crystal	symmetry	system	theory	result	experimental value
ZnCr2SnO6	R3	-	HSE06	computed maximum gap around the Fermi energy 3.992 eV; computed ε(lowest unoccupied) − ε(highest occupied) 3.992 eV; maximum site-projected spin moment 2.628 μ_B	-
orthorhombic SrSnO₃	Imma, no. 74	Si_O (3-fold site), 1 in 18	HSE06	computed maximum gap around the Fermi energy 1.329 eV; computed ε(lowest unoccupied) − ε(highest occupied) 0.903 eV	undoped SrSnO3 (orthorhombic, Pnma): optical gap = 3.88 eV (powder, UV-Vis reflectance)